First-principles data

At the r2SCAN+rVV10 level, AgTi₃Te₆ (space group R3̄, rhombohedral) shows an Ag 4d projected DOS at the Fermi level (states/eV per Ag atom) of 0.042, a Ti 3d projected DOS at the Fermi level (states/eV per Ti atom) of 1.23, a Te 5s projected DOS at the Fermi level (states/eV per Te atom) of 0.011 and a Te 5p projected DOS at the Fermi level (states/eV per Te atom) of 0.13.
According to DFT-r2SCAN, HfAu4Zn3 (space group P4/mmm) has a Hf 5d projected DOS at the Fermi level (states/eV per Hf atom) of 1.25, an Au 5d projected DOS at the Fermi level (states/eV per Au atom) of 0.099 and a Zn 3d projected DOS at the Fermi level (states/eV per Zn atom) of 0.006.
According to r2SCAN+rVV10, LaYRu (space group I4mm) has a La 5d projected DOS at the Fermi level (states/eV per La atom) of 0.49, a La 4f projected DOS at the Fermi level (states/eV per La atom) of 0.054, an Y 4d projected DOS at the Fermi level (states/eV per Y atom) of 0.32 and a Ru 4d projected DOS at the Fermi level (states/eV per Ru atom) of 0.30.
At the DFT-r2SCAN level, Sr₅Pt₂Au₂ (space group Cmce, orthorhombic) shows a Sr 4d projected DOS at the Fermi level (states/eV per Sr atom) of 0.42, a Pt 5d projected DOS at the Fermi level (states/eV per Pt atom) of 0.12 and an Au 5d projected DOS at the Fermi level (states/eV per Au atom) of 0.022.